With DFT-HSE06, we obtain for an Ir-for-Ti substitution (Ir_Ti) in tetragonal strontium titanium oxide (space group No. 140) (+1 charge state, S = 1, near-C1 symmetry) (remark: some of the distortion may be the host's own) a summed spin population Σρ(Ir) of 1.17 electrons, a summed spin population Σρ(O) of 0.82 electrons, a summed spin population Σρ(Sr) of 0.01 electrons and a summed spin population Σρ(Ti) of 0.00 electrons.